ordered Sn₀.₅Ge₁.₅SiN₄ (space group R3m), neutral Ge vacancy, 28-atom cell, μi = μi(pure element) by DFT (PBEsol) -> ΔEf 7.43 eV
Ti2HfCN2 (space group P3m1), neutral Hf vacancy, 24-atom cell, from the pure elements by r2SCAN meta-GGA -> ΔEf 4.92 eV
ordered Hf₀.₂₅Zr₀.₇₅O₂ (space group Pmm2), neutral O vacancy (site 5 of 6), 24-atom cell, μi = μi(pure element) by DFT (PBEsol) -> ΔEf 6.00 eV
ordered GaTe₀.₅Se₀.₅ (space group P3m1), neutral Ga vacancy (site 5 of 8), 48-atom cell, μi = μi(pure element) by PBE+D3(BJ) -> ΔEf 2.14 eV
ordered Ge₀.₄Si₀.₆O₂ (space group C2), neutral Ge-on-Si antisite defect (site 1 of 2), 30-atom cell, μi = μi(pure element) by DFT (PBE) -> ΔEf 3.52 eV
AlPt₂Ti₂As (space group Pmn2₁), neutral As-on-Al antisite defect, 24-atom cell, μi = μi(pure element) by MACE-MPA-0 (machine-learned potential) -> ΔEf 0.25 eV
AlAg₂Sc (space group Fm-3m), neutral Al vacancy, 32-atom cell, μi = μi(pure element) by PET-MAD-S 1.6 (machine-learned potential) -> ΔEf 2.00 eV
NbSF₂ (space group P4/mmm), neutral native S interstitial, 32-atom cell, μi = μi(pure element) by PET-MAD-S 1.6 (machine-learned potential) -> ΔEf -1.17 eV
hexagonal barium titanate, neutral O vacancy (site 2 of 2), 30-atom cell, μi = μi(pure element) by MACE-MPA-0 (machine-learned potential) -> ΔEf 4.63 eV
AgCu7O4 (space group P2/m), neutral Ag interstitial, 24-atom cell, from the pure elements by DFT-LDA (remark: doubtful: it includes the strain energy of another functional's geometry) -> ΔEf 1.37 eV
ordered MoSe₀.₇₅Te₁.₂₅ (space group Cm), neutral Te vacancy (site 3 of 5), 24-atom cell, μi = μi(pure element) by DFT-LDA (remark: doubtful: it includes the strain energy of another functional's geometry) -> ΔEf 3.31 eV
CoSb3 (space group Im-3), neutral Co vacancy, 32-atom cell, Co-rich by PET-OMat-S (machine-learned potential) -> ΔEf 2.12 eV